Simulation summary

According to r2SCAN, CuScSnSeS2 in Cmcm has a ΔHf of -1.04 eV atom⁻¹.